tetragonal ordered Mg$_{0.5}$Zn$_{0.5}$Se (No. 115), P replacing Mg, ordered phase of the alloy; r2SCAN+rVV10; local magnetic moment on the P atom in charge state 0, within its PAW sphere: 0.30 Bohr magnetons